Computed values

| crystal | case | theory | remark | highest filled level relative to the wurtzite film's (aligned at the anions) [eV] | lowest empty level relative to the wurtzite film's (aligned at the anions) [eV] |
|---|---|---|---|---|---|
| layered hexagonal (held flat) AlN | clamped to the wurtzite phase's (0001) plane at -3% biaxial strain | HSE06 on r2SCAN+rVV10 geometries | not checked against measurements | 1.63 | 0.73 |